DFT results

crystal	symmetry	system	theory	remark	result
AlAsGa$_{4}$P$_{4}$	Imm2, no. 44	+1.6% biaxial strain in the (010) plane	r²SCAN	-	longest distance from Ga to its first shell of neighbours 2.453 Å; strain normal to the (010) plane -0.778 %
As$_{2}$Ga$_{3}$N	I$\bar{4}$m2, no. 119	+1.5% biaxial strain in the (001) plane, other dimensions held	r²SCAN	doubtful: the result may have an error that comes from the set-up or the analysis	longest distance from Ga to its first shell of neighbours 2.412 Å
Ga$_{2}$InPd$_{3}$Rh$_{3}$Zn$_{3}$	Cmm2, no. 35	-	r²SCAN	-	longest distance from Ga to its first shell of neighbours 3.111 Å
CuGaO$_{4}$Sn$_{2}$	C2/m, no. 12	+2% uniaxial strain along [001]	HSE	-	longest distance from Ga to its first shell of neighbours 2.100 Å; mean transverse strain -0.184 %
Br$_{2}$GaI	P$\bar{1}$, no. 2	at 6 GPa	HSE06+D3	-	longest distance from Ga to its first shell of neighbours 2.274 Å; change in volume -29.53 %
GaSiTi	Cmcm, no. 63	-	r²SCAN	-	longest distance from Ga to its first shell of neighbours 3.167 Å
AlAsGa$_{3}$Sb$_{3}$	Pmm2, no. 25	+2.4% biaxial strain in the (100) plane	r²SCAN	-	longest distance from Ga to its first shell of neighbours 2.725 Å; strain normal to the (100) plane -1.115 %
AlBGa$_{2}$P$_{4}$	Amm2, no. 38	-3% uniaxial strain along [010]	r²SCAN	-	longest distance from Ga to its first shell of neighbours 2.376 Å; mean transverse strain 0.695 %
GaLaSe$_{2}$	P2$_{1}$, no. 4	+2% biaxial strain in the (001) plane	HSE	-	longest distance from Ga to its first shell of neighbours 3.397 Å; strain normal to the (001) plane -0.927 %
Al$_{3}$Ga$_{3}$InP$_{4}$Sb$_{3}$	Cm, no. 8	+3% biaxial strain in the (001) plane	HSE	-	longest distance from Ga to its first shell of neighbours 2.716 Å; strain normal to the (001) plane -2.188 %